DFT results

At the DFT (LDA) level, In on the Pd site in tetragonal Al1 Cu2 Ga1 Pd2 Zr2 in P-4m2 (25% In-doped) shows a DOS within ~0.4 eV of EF of 0.340 states/eV per atom.